Crystal; Space group; System; Theory; Remark; Result
Ag6InSn; Pmm2; +1.5% biaxial strain in the (100) plane; CHGNet 0.3.0 (machine-learned potential); -; volume 20.3 Å³ per atom
SrGa4; I4/mmm; -; SevenNet-0 (machine-learned potential); -; energy of formation -0.41 eV per atom
Al2Ir; P4/mmm; -; DFT-LDA; -; volume 16.5 Å³ per atom
AlAu2Mg; P63/mmc; -; EAM (force field); -; volume 19.3 Å³ per atom
alpha-VAg3O4; -; +1.5% biaxial strain in the (001) plane; r²SCAN; doubtful; mean electron mass 1.71 electron masses
PtCu; P4/mmm; at 12 GPa; GGA-PBEsol; -; "density of states within about 0.2 eV of the Fermi level 0.872 states/eV per atom; mean Fermi velocity 4.073 10⁵ m/s"
ordered Sn0.125Si0.875C; Cm; +3% shear strain between [001] and [010]; r²SCAN; -; "mean distance to the nearest neighbour 1.889 Å; shortest distance from Sn to its first shell of neighbours 2.056 Å; longest distance from Sn to its first shell of neighbours 2.134 Å"
SnMo3S8; P-6m2; -; r2SCAN+rVV10; -; volume 19.1 Å³ per atom